1. Si at the Σ9 (114)[11̄0] symmetric tilt grain boundary in fcc Cu, occupying Cu lattice sites, 0.92 solutes per nm²: LAK + Landauer transport (remark: the same calculation in r2SCAN missed its lab check on pure metals' clean boundaries; a lower structure may exist; may not be converged) change in specific resistance relative to the clean grain boundary 0.045 fΩ m², ASR (area-specific resistance) 0.167 fΩ m², mean electron reflectance 15.9 %, areal Landauer conductance 0.9500 ×10¹⁵ S/m²
2. Mo substituting for Ni at the Σ3 (111)[1-10] symmetric tilt grain boundary in CsCl-type NiAl, 7.04 solute atoms per nm²: r²SCAN + Landauer transport (remark: this method missed its lab check on pure metals' clean boundaries; may not be converged) change in specific resistance relative to the clean grain boundary -0.061 fΩ m², ASR (area-specific resistance) 0.638 fΩ m², mean electron reflectance 40.8 %, areal Landauer conductance 0.6391 ×10¹⁵ S/m²
3. Ta on the Ti sublattice at the (113) twin in C54 TiSi₂, 2.79 solute atoms per nm², with a the shortest axis and c the longest: r²SCAN + Landauer transport (remark: this method missed its lab check on pure metals' clean boundaries; the solute hardly binds there; the solute's site lies off the boundary plane; may not be converged) change in specific resistance relative to the clean grain boundary 0.24 fΩ m², ASR (area-specific resistance) 1.91 fΩ m², mean electron reflectance 53.4 %, areal Landauer conductance 0.2795 ×10¹⁵ S/m²
4. Mg at the grain boundary of a Σ3 (112)[11̄0] symmetric tilt bicrystal of fcc Ir, occupying Ir lattice sites, 2.76 solutes per nm²: PBEsol + spin-orbit coupling + Landauer transport (remark: the same calculation in r2SCAN missed its lab check on pure metals' clean boundaries; may not be converged) change in specific resistance relative to the clean grain boundary 0.215 fΩ m², ASR (area-specific resistance) 0.817 fΩ m², mean electron reflectance 60.8 %, areal Landauer conductance 0.7447 ×10¹⁵ S/m²
5. Cl at the [11̄0]-tilt Σ3 (111) symmetric grain boundary in bcc W, interstitial site, solute coverage 1.44 atoms/nm²: PBEsol + Landauer transport (remark: the same calculation in r2SCAN missed its lab check on pure metals' clean boundaries; may not be converged) change in specific resistance relative to the clean grain boundary -0.25 fΩ m², ASR (area-specific resistance) 1.17 fΩ m², mean electron reflectance 52.0 %, areal Landauer conductance 0.4459 ×10¹⁵ S/m²
6. S substituting for Al at the Σ5 (310)[001] symmetric tilt grain boundary in θ-CuAl2, 1.1 solute atoms per nm²: LAK + Landauer transport (remark: the same calculation in r2SCAN missed its lab check on pure metals' clean boundaries; may include another fault beside the boundary; may not be converged) change in specific resistance relative to the clean grain boundary 0.193 fΩ m², ASR (area-specific resistance) 0.717 fΩ m², mean electron reflectance 39.5 %, areal Landauer conductance 0.5508 ×10¹⁵ S/m²
7. Ru in fcc Rh (at the Σ5 (001) twist GB), occupying Rh lattice sites, 2.77 solutes per nm²: PBEsol + Landauer transport (remark: the same calculation in r2SCAN missed its lab check on pure metals' clean boundaries; may not be converged) change in specific resistance relative to the clean grain boundary 0.033 fΩ m², ASR (area-specific resistance) 0.454 fΩ m², mean electron reflectance 51.7 %, areal Landauer conductance 1.140 ×10¹⁵ S/m²
8. Σ17 (530)[001] symmetric tilt boundary in bcc molybdenum containing tungsten impurities, occupying Mo lattice sites, 1.15 solutes per nm²: r²SCAN + Landauer transport (remark: this method missed its lab check on pure metals' clean boundaries; the solute hardly binds there; the solute's site lies off the boundary plane; may not be converged) change in specific resistance relative to the clean grain boundary 0.011 fΩ m², ASR (area-specific resistance) 0.872 fΩ m², mean electron reflectance 51.1 %, areal Landauer conductance 0.5859 ×10¹⁵ S/m²